Simulation summary

diamond cubic silicon, pair made of substitutional Bi and the C interstitial, charge +1, Cs symmetry, local vibrational mode: the 2nd highest of 3, mainly a stretch of Si-C by PBEsol at r²SCAN's lattice → harmonic vibrational frequency (64-site supercell, single k-point) 901 cm-1
hydroxylated MgO(111), with 13.1 bridging OH per nm², band of the O-H stretch of weakly hydrogen-bonded OH bonded to Hf and three Mg (2 modes per cell) at the reacting site after the step O-H* + HfCl4 → O-HfCl3* + HCl, 0.9 nm² cell by r²SCAN+rVV10 (remark: such values missed their lab check in r2SCAN+rVV10; the product may have lower forms) → intensity-weighted centroid of the harmonic frequencies 3681 cm-1, harmonic frequency ω of the deuterated analog (D for H) 2679 cm-1
monoclinic hafnium oxide, pair made of substitutional Si on the Hf site and substitutional Sn on the Hf site, charge -2, C1 symmetry, local vibrational mode: the highest of 3, mainly a stretch of O-Si by PBEsol at r²SCAN's lattice (remark: its lab check passed, but had no case like this; the structure may be metastable in r2SCAN) → harmonic vibrational wavenumber 919 cm-1
β-Si3N4 (P63/m), Mg on Si's site next to Si on N's site, charge +1, Cs symmetry, local vibrational mode: the only one, mostly of atoms other than the defect's Si, in a phonon gap by HSE06 at r²SCAN's lattice (remark: its lab check passed, but had no case like this) → harmonic vibrational wavenumber 803 cm-1